Computed values

We ran SevenNet-l3i5 (machine-learned potential) on SrCdH4F8 (space group F222) and found that its transverse speed of sound in a polycrystal is 2.170 km/s and its elastic Debye temperature is 318.7 K.

When Ba3ZrFe2O9 (space group P-3m1) is calculated with GAM, the largest spin moment on one atom is 3.394 μB.

When the (110) surface of Ba2HoNbO6 (space group Fm-3m) (5.9 Å film) is calculated with r2SCAN, the net moment is 0.40 μB/atom.

We ran LDA on a Bi atom occupying a Se lattice site in MgCd2SSe2 (space group Imm2) (1/10 substitution) (remark: doubtful: it includes the strain energy of another functional's geometry) and found that its substitution energy is 2.84 eV.

When TaPt9Cu2 (space group P4/mmm) is calculated with HSE06, the density of states within about 0.4 eV of the Fermi level is 0.657 states/eV per atom.

We ran PBEsol on the (0001) surface plane of Pt2In3 (space group P-3m1) (16.6 Å thick) (remark: doubtful) and found that its work function is 4.15 eV.

When Y4Si3 (space group I-43d) is calculated with HSE06 (remark: doubtful: the average over energy may be far from the value at the Fermi level itself, and can even change the other way), the density of states within about 0.4 eV of the Fermi level is 0.339 states/eV per atom.

When an Ag atom occupying a Rh lattice site in SrRhAl4Si2 (space group P4/mmm) (with 25% silver) is calculated with r2SCAN, the lattice constant a is 4.246 Å, the lattice constant c is 8.251 Å, the mean distance from the doped site to its 8 nearest neighbours is 2.620 Å and the change in volume per atom is 1.295 %.

We ran r2SCAN on CoPt4Pd (space group P4/mmm) and found that its net moment is 0.65 μB/atom.

We ran PET-OMat-S (machine-learned potential) on LiBa2AlS4 (space group P21/m) and found that its energy of formation is -1.72 eV/atom.

We ran r²SCAN+D3(BJ)-ATM+SOC on the (110) surface plane of Ag9Cu (space group P4/m) (4.5 Å thick) (remark: doubtful: it includes the strain energy of another functional's geometry) and found that its surface energy is 1.32 J/m2.

We ran HISS on TaTiWMo5 (space group P42/mmc) and found that its density of states within about 0.4 eV of the Fermi level is 0.532 states/eV per atom.

We ran PBEsol on a Si atom occupying a Ga lattice site in FeNiGa2 (space group P4/mmm) (1/16 substitution) and found that its density of states within about 0.4 eV of the Fermi level is 0.572 states/eV per atom.

We ran LDA on Mg4ZnSSe4 (space group P1) and found that its volume is 24.5 Å³/atom.

When the (100) surface plane of TaMo10 (space group C2/m) (11.2 Å thick) is calculated with r2SCAN, the mean distance to the nearest neighbour is 2.589 Å, the distance between the film's outermost nuclei is 10.32 Å and the shortest distance between two atoms is 2.440 Å.

We ran r2SCAN on the (11-20) surface plane of MgHg3SeTe3 (space group R3m) (9.1 Å thick) and found that its ionization energy is 5.44 eV.

We ran MACE-MPA-0 (machine-learned potential) on Ca12SnSi3O4 (space group Pm) (remark: doubtful) and found that its energy of formation is -1.57 eV/atom.

We ran r2SCAN on W8Ru (space group I4/mmm) and found that its volume is 15.7 Å³/atom.

We ran r2SCAN on S substituting for N in In4NP2As (space group Pmm2) (1 in 4) and found that its density of states within about 0.4 eV of the Fermi level is 0.108 states/eV per atom.

When Be substituting for Al (next to 2 As and 2 P) in Ga4Al3P3As4 (space group Cm) (1 in 6) is calculated with r2SCAN, the lattice constant a is 28.05 Å, the lattice constant b is 3.910 Å, the lattice constant c is 5.545 Å, the mean distance from the doped site to its 4 nearest neighbours is 2.253 Å and the change in volume per atom is -1.984 %.

We ran HSE06 on Co2Pt3Ni4 (space group C2/m) (remark: doubtful: it includes the strain energy of another functional's geometry) and found that its energy of formation is -0.29 eV/atom.

When HfTiAsP (space group P-6m2) is calculated with PET-OMat-S (machine-learned potential), the energy of formation is -1.15 eV/atom.

When a neutral K vacancy in K2PdF4 (space group P4/mmm) (28-atom cell, from the pure elements) is calculated with LDA (remark: doubtful: it includes the strain energy of another functional's geometry), the defect formation energy is 4.91 eV.

When Sc2ZrNiCu2Ga3 (space group Amm2) is calculated with HSE06, the computed band gap is 0.00 eV.